oxygen–krypton neutral-atom pair in isolation, head-on approach along the lowest potential curve found, at the stated c.m. energy
functional: scalar-relativistic Hartree-Fock
remark: not checked against measurements
apsis of the collision at 1 eV: 2.240 Å
apsis of the collision at 3 eV: 1.892 Å
apsis of the collision at 10 eV: 1.312 Å
apsis of the collision at 30 eV: 1.078 Å
apsis of the collision at 100 eV: 0.850 Å
apsis of the collision at 300 eV: 0.637 Å

Ru(0001), with a quarter layer of O in hcp hollows (2×2), etch step *Ru + *OH + HBr(g) → *Ru-Br + H2O(g) (HBr turning OH into H2O; once the site has reacted with 1 HBr), 1.01 nm² cell
functional: rev-vdW-DF2//r²SCAN+rVV10
remark: not checked against measurements; a better way to the gas may need less; other bonds change too; the reference surface relaxed to a lower form
product desorption energy: 0.29 eV

amorphous SiO2 surface with an OH density of 4.1 nm⁻², reaction [C2H3O2]* + Hf(NMe2)4 → NMe2* + [C2H3O2]Hf(NMe2)3 (Hf(NMe2)4 = tetrakis(dimethylamido)hafnium) at a full inhibitor layer of acetic acid (bound by AcOH + OH* → C2H3O2* + H2O; 3.4 per nm²), 1.45 nm² periodic slab model
functional: rev-vdW-DF2//r²SCAN+rVV10
remark: not checked against measurements; one patch of a glass that a learned potential made; the slab has a lower form
reaction energy from the separated reactants to the adsorbed products: -1.56 eV
reaction energy from the separated reactants to the separated products: -0.70 eV

RuOF4 + HCl → RuOClF3 + HF (gas-phase protonolysis)
functional: r²SCAN-D4//ωB97X-D3(BJ)
remark: the same calculation in ωB97M-V missed its lab check on activation energies; part of the path wasn't followed, so the barrier may be higher
Δ‡H at 298 K (singlet PES, referenced to separated reactants): 20.1 kJ mol⁻¹

amorphous In-Ga-Zn oxide (In:Ga:Zn = 3:2:1), O atom (bonded to 2 In and 1 Zn at 1.91 to 2.12 Å), defect-free, quenched sample 1
functional: HSE06 on r²SCAN geometries
remark: such values missed their lab check; a learned potential made the glass
¹⁷O quadrupole coupling C_Q (eQV_zz/h): 5.17 MHz

elemental silicon, Zn(Si)–C(i) pair, charge -1, spin 1/2, about C2v symmetry, nucleus: Si with 4 Si at 2.37 to 2.46 Å, 3.84 Å from the atom with the most spin, mean of 2 alike
functional: HSE
remark: a lower, rearranged state exists; the isotropic part lacks core polarization
isotropic ²⁹Si hyperfine parameter A_iso: 6.48 MHz
²⁹Si anisotropic hyperfine parameter b (with A∥ = a + 2b): 0.05 MHz

amorphous InGaO_x (In/Ga = 1/1), O atom (bonded to 1 In and 2 Ga; 3.56 Å from the defect) at interstitial H (charge -1; as H on metal; nearest metals Ga at 1.7 Å, In at 2.0 Å, In at 2.7 Å, Ga at 3.0 Å and In at 3.6 Å)
functional: HSE06 on r²SCAN geometries
remark: such values missed their lab check; a learned potential made the glass; usually not the lowest form at this charge
¹⁷O quadrupole coupling C_Q (eQV_zz/h): 5.68 MHz

cyclopentadienyl adsorbates on nickel (111), periodic surface cell of 0.85 square nanometres
functional: RPBE//rev-vdW-DF2
remark: not checked against measurements; at best metastable in rev-vdW-DF2; a forced packing, past saturation
ΔEf per adsorbate at 4.7 nm^-2 vs. CH4(g) and H2(g), mean: 7.57 eV

InGaZnO4 (amorphous, quench rate = 3 K/ps), O atom (bonded to 3 Ga; 2.72 Å from the defect) at interstitial H (charge +1; as a hydroxyl; nearest metals In at 2.3 Å, Zn at 2.4 Å, Zn at 2.4 Å, Ga at 2.7 Å and In at 2.8 Å)
functional: HSE06 on r²SCAN geometries
remark: such values missed their lab check; a learned potential made the glass; includes a lasting rearrangement of the glass
¹⁷O quadrupole coupling C_Q (eQV_zz/h): 5.31 MHz

CFC(O)CCO* → CFCO* + CCO* on Cu(111)
functional: harmonic transition-state theory on rev-vdW-DF2
remark: this method missed its lab check on barriers
log10 kf(200 °C) in s⁻¹: 7.2
log10 kf(300 °C) in s⁻¹: 8.3
log10 kf(400 °C) in s⁻¹: 9.0
log10 of the reverse rate coefficient in s⁻¹ per surface site at 300 °C, for unit coverages of the reacting species: 8.4

α-tellurium(IV) oxide, point defect F(O), dopant-favourable growth limit, (Δμ_F, Δμ_O) = (-2.91, -1.58) eV with respect to the elements
functional: r²SCAN with HSE06 band edges
remark: not checked against measurements
E_f(q = +1, EF = E_VBM): -1.72 eV
E_f(q = 0, EF = E_VBM): 1.36 eV
E_f(q = -1, EF = E_VBM): 4.04 eV
defect formation energy E^f for a mid-gap Fermi level: 0.36 eV

In-Ga-Zn oxide (amorphous, 4:1:1 metal atomic ratio), O atom (bonded to 2 In and 1 Zn; 2.73 Å from the defect) at an O vacancy holding one H (charge +1; as H on metal; the missing O was bonded to 3 In and 1 Zn; nearest metals In at 2.0 Å, In at 2.2 Å, Zn at 2.3 Å, In at 2.4 Å and Zn at 3.2 Å)
functional: r²SCAN
remark: such values missed their lab check; a learned potential made the glass
¹⁷O quadrupole coupling C_Q (eQV_zz/h): 5.20 MHz
ηQ: 0.46

the reaction SiClF3* → SiF3* + Cl* on Si-terminated tetragonal MoSi2(112)
functional: harmonic transition-state theory on rev-vdW-DF2
remark: this method missed its lab check on barriers
log10 kf(200 °C) in s⁻¹: 6.0
log10 kf(300 °C) in s⁻¹: 7.0
log10 kf(400 °C) in s⁻¹: 7.7
log10 of the reverse rate coefficient in s⁻¹ per surface site at 300 °C, for unit coverages of the reacting species: -3.3
log10 of the reaction probability per incident gas molecule at 300 °C: -6.5

aqueous C4H5NO2, singlet, protonated at amide N; ligand, in any protonation state: succinimidate
functional: ωB97M-V/SMD//B3LYP-D4 with no outer waters
E(HOMO): -10.283 eV
LUMO level (possibly a diffuse orbital): 1.067 eV
ΔG_solv (implicit solvent): -51.0 kJ mol⁻¹
dipole moment: 3.16 D

one Rh atom on defect-free freestanding single-layer 1H-MoS2
functional: RPBE on r²SCAN+rVV10 geometries
remark: not checked against measurements
through-plane migration barrier across the sheet from the landing site: 4.44 eV

amorphous hydrogenated silicon with 10 at.% hydrogen content (simulated as H12Si108), reaction Si-Si + HF → Si-F + H-Si of one molecule with one Si-Si bond, cleaving one typical 2.37 Å bond, attacked Si 4-fold and leaving Si 4-fold coordinated by Si, angles to the bond at the leaving atom 90°, 96° and 116°
functional: PBE0-D3(BJ) on r²SCAN+rVV10 geometries
remark: barely checked against measurements; a learned potential made the glass; probably about 0.2 eV too low, to judge by coupled cluster on molecules; the highest of 2 saddles
ΔE‡ relative to the molecule's lowest minimum beside the bond: 0.46 eV